DFT results

* Al7BN8 (Cm), Se incorporated on the N sublattice, chemically ordered alloy, host site 2a with 1 B/3 Al coordination, d_avg = 1.83 Å: DD-RSH-CAM (remark: this charge state isn't settled) r_min(Se–B), charge state q = +1 2.08 angstrom, off-center distance of the Se dopant, charge state +1 0.07 angstrom, r_min(Se–B), charge state q = -1 2.07 angstrom, off-center distance of the Se dopant, charge state -1 0.02 angstrom